DFT results

When WC (tungsten carbide) in P63mc is calculated with WC, the density of electronic states g(E) within roughly 0.2 eV on either side of the Fermi level is 0.239 states/eV per atom and the Fermi velocity averaged over the Fermi surface is 3.468 10⁵ m/s.